First-principles data

KMnF3, (100) film, about 9 Å thick; HSE12 (remark: not the ground state); calculated band-gap energy 4.35 eV
TaPd5Al4 in P4/mmm, (110) surface, 8.4 Å film; r2SCAN; calculated band-gap energy 0.00 eV
TiV₅ in Cmmm; HSE06; calculated band-gap energy 0.00 eV
Br₃CsPd in C2/m; mBEEF; calculated band-gap energy 1.83 eV
ordered In₀.₅Ga₀.₅S₀.₇₅Se₀.₂₅, sheet; HSE06@PBE; calculated band-gap energy 2.67 eV
(100)-oriented AgF₄Pd surface in C2/m, film 3.6 angstroms in thickness; r2SCAN; calculated band-gap energy 0.00 eV
Ge₂Ni₂Zr in P4/nmm; HSE06; calculated band-gap energy 0.00 eV
(100)-oriented Ir₂PdSi₂ surface in P4/mbm, film 10.5 angstroms in thickness; HSEsol+SOC; calculated band-gap energy 0.00 eV
Al₅NiRh₂Ru₂, (110) film, approximately 8 Å thick, with Ir on the outermost Ru sites; vdW-DF3-opt1; calculated band-gap energy 0.00 eV
Ge2SeTe in Pmc21; r²SCAN+rVV10; calculated band-gap energy 0.70 eV
(112̄0)-oriented Ru₄Ti₃W surface in R3̄m, film 6.5 angstroms in thickness; HSE06; calculated band-gap energy 0.00 eV
(100)-oriented AsBa₂GaSn surface in P2₁/m, film 7.5 angstroms in thickness; HSE12s+SOC; calculated band-gap energy 0.15 eV